- monoclinic LaTaN3 (space group P21/c): r2SCAN meta-GGA La 5d PDOS per atom integrated over occupied states 1.4, centroid of the occupied La 5d PDOS (E_VBM = 0) -3.45 eV, La 4f PDOS per atom integrated over occupied states 0.2, centroid of the occupied La 4f PDOS (E_VBM = 0) -2.28 eV, Ta 5d PDOS per atom integrated over occupied states 2.7, centroid of the occupied Ta 5d PDOS (E_VBM = 0) -4.18 eV
- trigonal GdScCCl2 (space group P3m1): r2SCAN+rVV10 Curie temperature 7.5 K, MFA critical temperature Tc 17 K, θCW 17 K, magnon bandwidth W 1.9 meV
- hexagonal Sc6RhSb2 (space group P-62m): r2SCAN meta-GGA mean imaginary part of the interband dielectric function from 800 to 2500 nm 32
- V2Mo8Al (space group C2/m): r2SCAN meta-GGA C11 355 GPa, C12 183 GPa, C13 176 GPa, C22 358 GPa, C23 181 GPa, C33 361 GPa
- orthorhombic Ca5Sb2As2 (space group Cmce): HSE06 hybrid DFT theoretical bandgap energy 0.74 eV
- monoclinic RbLiPbO2 (space group C2/m): r2SCAN+rVV10 O 2p PDOS per atom integrated over occupied states 5.2, centroid of the occupied O 2p PDOS (E_VBM = 0) -1.43 eV
- Ta4CS5 (space group C2/m): r2SCAN meta-GGA Bader partial charge averaged over Ta sites 1.82 e, Bader partial charge averaged over C sites -2.13 e, Bader partial charge averaged over S sites -1.03 e
- NiPt2 (space group Cmcm): r2SCAN meta-GGA site-projected magnetic moment of Ni 1.01 Bohr magnetons
- tetragonal YTiAsO (space group P4/nmm): r2SCAN meta-GGA magnetization M 0.00 μB per atom
- orthorhombic La3NiGe2 (space group Pnma): r2SCAN meta-GGA C11 96.2 GPa, C12 40.3 GPa, C13 45.2 GPa, C22 108 GPa, C23 38.2 GPa, C33 64.1 GPa
- C12H12Cl2CuN8O8 (space group C2/m): r2SCAN+rVV10 shifted to the HSE06 gap threshold energy for direct absorption of 1 per micrometer 4.93 eV, theoretical absorption onset energy minus bandgap 2.03 eV, threshold energy for direct absorption of 10 per micrometer 5.19 eV, α at 589 nm (direct transitions only) 0.00 per μm, ideal solar conversion efficiency of a 0.5 micron thick PV cell without phonon-assisted absorption 0.3 %
- orthorhombic Gd4Au2O9 (space group Pbcn): r2SCAN meta-GGA largest on-site spin moment (sphere-integrated) 6.86 Bohr magnetons, relative energy of the lowest-lying non-altermagnetic spin structure (lowest altermagnet taken as zero) -0.5 meV per magnetic atom